DFT results

At the B3LYP-D4/C-PCM with 12 explicit outer waters level, aqueous [Nb(C6H4O2)(C6H5O2)(OH)2(H2O)] (octahedral, singlet, ligand bound by 3 phenolic O, protonated at phenolic O; ligand, in any protonation state: catecholate) shows a mean Nb–O bond length to the ligand's phenol group of 2.005 Å, a ⟨r(Nb–O_OH)⟩ of 1.903 Å, an average Nb–OH₂ bond length of 2.251 Å, a number of hydrogen bonds donated to outer-sphere water molecules of 4 and a number of hydrogen bonds accepted from outer-sphere water molecules of 4.